formula; symmetry; system; theory; remark; result
AlRu; Pm-3m, cubic; free-standing (110) slab, 0.21 nm thick,, 1-atom-thick layer; PBEsol on rescaled r2SCAN geometries; -; "largest atomic magnetic moment 1.28 μB; lowest atomic magnetic moment (negative if opposed to the largest) -0.03 μB; net sum of the atomic magnetic moments (per 2-atom cell) 1.25 μB"
amorphous In-Ga-Zn oxide (In:Ga:Zn = 4:1:1); -; "O atom (of a hydroxyl; neighbours In at 2.16 Å (which has 5 O), In at 2.18 Å (5 O); H at 0.982 Å; 0.98 Å from the defect) at an O vacancy holding two H (charge +2; as one H on metal and a hydroxyl; the missing O was bonded to 3 In and 1 Ga; nearest metals In at 2.2 Å, In at 2.2 Å, In at 2.3 Å, Ga at 2.4 Å and In at 3.1 Å)"; HSE06 ΔSCF on r2SCAN geometries; "a learned potential made the glass; without the cell's charged background, about 0.2 eV higher per unit of positive charge"; core-level O 1s binding-energy shift (relative to its element's mean in the defect-free film) 1.24 eV
CCHCHCHCHO adsorbed on the Rh(211) surface; -; -; optB88-vdW//rev-vdW-DF2; the same calculation in rev-vdW-DF2 missed its lab check; formation energy (against CH4(g), H2O(g) and H2(g)) 4.22 eV
amorphous InGaZnO_x (In/Ga/Zn molar ratio 5/1/3); -; "In atom (with a share of the trapped electrons; neighbours O at 2.10, 2.37 and 2.41 Å; nearest metal In at 3.01 Å; 1.69 Å from the defect) at an O vacancy (charge 0; the missing O was bonded to 3 In and 1 Zn; nearest metals In at 1.7 Å, In at 1.9 Å, Zn at 2.2 Å, In at 2.7 Å and In at 3.5 Å)"; r²SCAN; "such values missed their lab check, which had only other elements; a learned potential made the glass"; "quadrupole coupling C_Q of ¹¹⁵In -372 MHz; field-gradient asymmetry η 0.42"
CH4 on an otherwise clean W(110) surface; -; adsorbed as the whole molecule, 0.88 per square nanometre; r2SCAN+rVV10; -; "deformation energy of the surface 0.00 eV; deformation energy of the adsorbate 0.00 eV; interaction energy of the deformed adsorbate and surface -0.16 eV; nonlocal dispersion term of the adsorption energy -0.13 eV; zero-point energy change on adsorption 0.00 eV; highest harmonic wavenumber of the adsorbate 3147 cm-1"
CdI2-type HfS2; -; Al replacing Hf; r2SCAN+rVV10; -; Bader charge of the Al atom (defect charge -1) 2.39 e
Br in place of one Ti atom 4.7 Å below the Si-terminated C54-TiSi2(111) surface; -; axes a < b < c, Br relaxes off the site; r2SCAN+rVV10 on rescaled rev-vdW-DF2 geometries; "the same calculation in rev-vdW-DF2 missed its lab check on pure metals; the clean surface is partly reconstructed"; substitution energy (Br taken from gaseous HBr minus ½ H2, Ti returned to solid Ti) 6.48 eV
amorphous In-Ga-Zn oxide (In:Ga:Zn = 1:3:2); -; "O atom (neighbours Ga at 1.83 Å (which has 4 O), Ga at 1.89 Å (3 O), Ga at 1.91 Å (5 O); 2.71 Å from the defect) at an O vacancy holding one H (charge 0; as H on metal; the missing O was bonded to 3 Ga; nearest metals Ga at 1.7 Å, Ga at 2.0 Å, Ga at 2.1 Å, Ga at 3.4 Å and Ga at 3.6 Å)"; r²SCAN; "a learned potential made the glass; this form is never the stable one in HSE06"; "net s spin on the atom (in its PAW sphere) 0.004 electrons; net p spin on the atom (in its PAW sphere) 0.035 electrons"
Ge-I; -; substitutional N atom, net spin moment: 1 μB for charge 0, 0 μB for charge -1, metastable defect configuration for charge 0; r²SCAN; "from an extrapolated curve; such barriers missed their lab check, and real ones can be far lower"; Marcus capture barrier (hole capture at charge -1) 0.00 eV
amorphous InGaZnO4 of low density (5.53 g/cm³); -; "O atom (bonded to 1 In and 2 Zn; 3.31 Å from the defect) at an O vacancy (charge 0; the missing O was bonded to 1 In, 2 Ga and 1 Zn; nearest metals Ga at 1.7 Å, Zn at 1.8 Å, In at 2.4 Å, Ga at 2.5 Å and Ga at 3.4 Å)"; r²SCAN; "such values missed their lab check; a learned potential made the glass"; "quadrupole coupling C_Q of ¹⁷O 4.93 MHz; field-gradient asymmetry η 0.29"
TiN; Fm-3m, cubic; neutral vacant N site, Δμ_i ≤ 0 and vacancy E_f ≥ 0 as the only bounds on the rich limits, no limits from other compounds; PBEsol on r2SCAN geometries; not checked against measurements; "formation energy (Ti-rich) 0.00 eV; formation energy (N-rich) 2.54 eV"
ZrO2, polar orthorhombic Pca21 structure, O sublattice 6.25% vacant with no charge compensation; -; zero stress, Zr32O60 supercell, homogeneous switching via Pbcm with O atoms crossing the cation planes; r2SCAN+rVV10; not checked against measurements; "switching barrier 83.8 meV per formula unit; energy of the reversed state relative to the start, with the dopants left in place 3.1 meV per formula unit; spontaneous polarization (half the charge switched along c) 62.3 μC/cm²"
CuZrSiP; P4/nmm, tetragonal; r2SCAN-relaxed structure; r2SCAN + Boltzmann transport with a constant mean free path; "this method missed its lab check; a component's sign depends on the scattering that is assumed; the bands' parts of the mean Hall coefficient nearly cancel, so unequal scattering could change even its sign; so anisotropic that a polycrystal's value can lie far from the mean"; "ordinary weak-field Hall coefficient at 295 K (negative if electron-like) (field along a) -12.1 ×10⁻¹⁰ m³/C; ordinary weak-field Hall coefficient at 295 K (negative if electron-like) (field along c) -0.742 ×10⁻¹⁰ m³/C; ordinary weak-field Hall coefficient at 295 K (negative if electron-like) (averaged over directions) -8.32 ×10⁻¹⁰ m³/C"
gaseous CH2CHO; -; name: vinoxy radical; binary-encounter-Bethe (BEB) theory on Hartree-Fock orbitals with an ωB97M-V threshold; not checked against measurements; electron energy at the peak of the ionization cross section 86 eV
atomic N adsorbed on hydroxylated anatase TiO2(001), with 4.7 terminal OH per nm²; -; at an adsorbate coverage of 0.78 per square nanometre; r2SCAN+rVV10; "not checked against measurements; the real surface's reconstruction is left out; at best metastable, as a reacted form is lower in r2SCAN+rVV10; a bond of the surface opens"; "adsorption energy (negative if bound) -1.39 eV; adsorption energy (against half a free N2 molecule) 3.40 eV"
RhSi; Pnma; (201) surface, outer planes as cut: Rh/Rh/Si/Si at depths of 0.0/0.2/0.3/1.2 Å, axes: 5.6 × 3.1 × 6.4 Å; optB88-vdW//rev-vdW-DF2; not checked against measurements; work function 4.65 eV